At the HSE06 level, the P_N–Cd_Ga center in α-gallium(III) nitride (charge 0, spin 1/2, about Cs symmetry, nucleus: Ga with 3 N at 1.92 to 1.93 Å and 1 P at 2.23 Å, 2.23 Å from the atom with the most spin) (remark: the isotropic part lacks core polarization) shows an A_iso(⁶⁹Ga) of -49.9 MHz and a dipolar hyperfine coupling T(⁶⁹Ga) (A∥ = A_iso + 2T) of 1.97 MHz.
At the HSE06 (partly with r²SCAN force constants) + T-matrix and Boltzmann transport level, a Cu_i center in rutile stannic oxide (1×10²⁰ defects per cm³ in the +2 charge state, 1 unpaired spin each, without phonon-carrier scattering, isotropic average) (remark: the same calculation in r2SCAN missed its lab check on dopants that give free carriers; the defect's scattering is probably a little low; leaves out scattering by the defect's spin or reorientation) shows a lattice thermal conductivity κ_L at 300 K for a boundary mean free path of 20 nm of 9.41 W m-1 K-1, a lattice thermal conductivity κ_L at 300 K for a boundary mean free path of 100 nm of 15.4 W m-1 K-1 and a lattice thermal conductivity κ_L at 300 K for a boundary mean free path of 1000 nm of 22.8 W m-1 K-1.
According to ωB97X-D3(BJ), the gas-phase reaction Ta(N(CH3)2)5 + SiH3OH → Ta(N(CH3)2)4(OSiH3) + HN(CH3)2 (second reactant: a molecular model of a lone silanol, in its smallest model; surface modeled: silica) has a Ta–O internuclear separation for the new bond in the first-listed product of 2.01 Å, a Mayer's bond order for the new tantalum-oxygen bond in the first-listed product of 0.80, a q_Hirshfeld(Ta) in product 1 of 0.76 e, a r(H–N) for the bond formed in the second product of 1.01 Å and a Mayer bond index for the H-N bond formed in the second product of 0.98.
According to r²SCAN+rVV10, a C atom (bonded to O and 2 C) of intact adsorbed phenol on bare RuAl(110) (coverage 1.00 per nm²) has a d_C-O of 1.37 Å, a d_min(C–C) of 1.39 Å, a longest C-C bond distance of 1.44 Å and a z coordinate relative to the highest non-hydrogen atom of the slab without adsorbate of 2.3 Å.